DFT results

tausonite (strontium titanate), substitutional boron on the titanium site (B_Ti) by hybrid DFT (HSE06) => B–O nearest-neighbour bond length for charge +3 1.42 Å, Δr(B) from the lattice site, q = +3 0.93 Å, B–O nearest-neighbour bond length for charge -1 1.38 Å, Δr(B) from the lattice site, q = -1 1.03 Å
HfZrO4 (HZO) (space group Cmmm), substitutional boron on the zirconium site (B_Zr) by DD-RSH-CAM => B–O nearest-neighbour bond length for charge +3 1.39 Å, Δr(B) from the lattice site, q = +3 1.16 Å, B–O nearest-neighbour bond length for charge 0 1.39 Å, Δr(B) from the lattice site, q = 0 1.23 Å, B–O nearest-neighbour bond length for charge -1 1.39 Å, Δr(B) from the lattice site, q = -1 1.23 Å
paratellurite (tellurium dioxide), boron in an interstitial position (B_i) by hybrid DFT (HSE06) (remark: this charge state isn't settled) => B–O nearest-neighbour bond length for charge +3 1.35 Å, B–O nearest-neighbour bond length for charge +1 1.39 Å, B–O nearest-neighbour bond length for charge 0 1.37 Å, B–O nearest-neighbour bond length for charge -2 1.35 Å
rhombohedral yttrium oxyfluoride, substitutional boron on the fluorine site (B_F) by hybrid DFT (HSE06) => B–O nearest-neighbour bond length for charge +4 1.38 Å, Δr(B) from the lattice site, q = +4 1.52 Å, B–O nearest-neighbour bond length for charge +2 1.41 Å, Δr(B) from the lattice site, q = +2 0.89 Å, B–O nearest-neighbour bond length for charge +1 1.35 Å, Δr(B) from the lattice site, q = +1 0.92 Å